a-SiO2 surface at a coverage of 4.1 OH/nm², band of the symmetric C-H stretch of CH3 bonded to N (2 modes per cell) at the reacting site after the step O-H* + SiMe2(NMe2)2 → O-SiMe(NMe2)2* + CH4, A_cell = 1.5 nm²; rev-vdW-DF2 (remark: one small patch, and a learned potential made the glass; the product may have lower forms); average length of the bonds undergoing the stretching vibration 1.107 Å
otherwise H-terminated Si(001)-2×1, band of the symmetric Si-B stretch of BH2 bonded to two Si (mixed with the motion of the slab's own bonds; one mode per cell) at the reacting site after the step B2H6(g) → BH3* + BH3(g) (at the two atoms of one dimer (bare Si and bare Si)), A_cell = 2.4 nm²; rev-vdW-DF2 (remark: the product may have lower forms); average length of the bonds undergoing the stretching vibration 2.070 Å